hybrid DFT (HSE06) gives WUCr$_2$O$_8$ (space group No. 3) a theoretical E$_g$ of 0.45 eV. DFT (PBE) gives FeCs$_5$O$_3$I (space group No. 38) a theoretical E$_g$ of 0.33 eV. HSE06 with spin-orbit coupling gives As2SeS (space group Pc) a theoretical E$_g$ of 1.22 eV. DFT (r2SCAN) gives SrNaN (space group No. 131) a theoretical E$_g$ of 0.22 eV. HSEsol predicts that TaRb$_2$O$_2$N (space group No. 63) has a theoretical E$_g$ of 3.79 eV. r2SCAN+rVV10 gives rhombohedral silver antimony ditelluride a theoretical E$_g$ of 0.00 eV. In the lab, AgSbTe2 (Fm-3m) shows a band gap of 0.01 eV (very narrow gap, indirect). hybrid DFT (HSE06) gives MnNa$_2$H$_2$O (space group No. 14) a theoretical E$_g$ of 3.17 eV. hybrid DFT (HSE06) predicts that RhNa$_3$H$_4$ (space group No. 71) has a theoretical E$_g$ of 0.11 eV. r2SCAN+U gives V$_2$RbCsF$_6$ (space group No. 225) a theoretical E$_g$ of 3.66 eV. DFT (r2SCAN) predicts that FeMg$_2$RaH$_8$ (space group No. 164) has a theoretical E$_g$ of 1.85 eV. DFT (r2SCAN) gives AlCuY (space group No. 189) a theoretical E$_g$ of 0.00 eV. DFT (r2SCAN) predicts that MoVTiB$_7$ (space group No. 166) has a theoretical E$_g$ of 0.00 eV. r2SCAN+D4 gives RhTeI (space group No. 156) a theoretical E$_g$ of 0.57 eV. hybrid DFT (HSE06) predicts that K2TlClF4 (space group P4/mmm) has a theoretical E$_g$ of 2.22 eV. DFT (r2SCAN) predicts that NaGdC$_2$N$_4$ (space group No. 166) has a theoretical E$_g$ of 2.94 eV. HSE06+D3 gives ScOF (scandium oxide fluoride) (space group No. 29) a theoretical E$_g$ of 6.94 eV. hybrid DFT (HSE06) predicts that KAgS (space group Pnma) has a theoretical E$_g$ of 3.19 eV. hybrid DFT (HSE06) predicts that Tl$_3$Ge$_2$F$_{11}$ (space group No. 71) has a theoretical E$_g$ of 6.18 eV. r2SCANh predicts that ZnBe2MoN4 (space group I-42m) has a theoretical E$_g$ of 3.15 eV. hybrid DFT (HSE06) gives NbTlCs$_2$Se$_4$ (space group No. 121) a theoretical E$_g$ of 2.61 eV. DFT (PBE) gives Pt$_2$ScLu (space group No. 225) a theoretical E$_g$ of 0.00 eV. hybrid DFT (HSE06) gives Bi$_2$PtCs$_2$ (space group No. 63) a theoretical E$_g$ of 0.00 eV. optB86b-vdW gives SnBrCl (space group No. 38) a theoretical E$_g$ of 2.58 eV. DFT (r2SCAN) predicts that MgZr3Ga2 (space group Pmma) has a theoretical E$_g$ of 0.00 eV.